Formula, Space group, Theory, Polycrystalline shear modulus in the Voigt-Reuss-Hill approximation [GPa], E_Hill [GPa], Highest Γ-point phonon frequency of the simulation cell [1/cm]
HgZn₇Se₈, "Pm, No. 6", SevenNet-l3i5 (machine-learned potential), 19.32, 51.79, 208.6